Simulation summary

We ran DFT-LDA on P42/nmc tetragonal HfO2 containing 6.25% strontium and 6.25% tungsten on the metal sites (0 GPa, Hf28Sr2W2O64 quasirandom supercell, single configuration) (remark: not checked against measurements; the tetragonal cell is distorted, and is tetragonal only on average) and found that its mean high-frequency relative permittivity is 5.23.

We ran DFT-LDA on monoclinic (P21/c) Hf0.75Zr0.25O2 with Si on 6.25% of the cation sites (stress-free, one quasi-random Hf23Zr7Si2O64 cell) (remark: not checked against measurements) and found that its mean high-frequency relative permittivity is 4.95.

We ran HSE06 hybrid DFT on P42/nmc tetragonal Hf0.5Zr0.5O2 containing 6.25% strontium and 12.5% niobium on the metal sites (0 GPa, Hf13Zr13Nb4Sr2O64 quasirandom supercell, single configuration) (remark: not checked against measurements; the tetragonal cell is distorted, and is tetragonal only on average) and found that its mean high-frequency relative permittivity is 4.54.

When the monoclinic P21/c phase of ZrO2 with 12.5% of its cations replaced by Ce plane by plane in adjacent cation planes normal to a of the polar phase (σ = 0, Zr28Ce4O64 supercell) is calculated with DFT (PBEsol) (remark: not checked against measurements), the mean high-frequency relative permittivity is 5.58.